First-principles data

According to HSE, Li2LaBiS4 in P2/m, monoclinic has a calculated energy band gap of 2.38 eV.
At the HSEsol level, MgPb2ZnSe4 in P-42m, tetragonal (constrained to the MgCd2ZnSe4 lattice) shows a calculated energy band gap of 0.32 eV.